Simulation summary

compound  symmetry  functional  E_form [eV/atom]
Co₃Ni₄  C2/m, no. 12  PBEsol  0.0
Pb₂AuO₂I  R-3m, no. 166  MACE-MPA-0 (machine-learned potential)  -0.8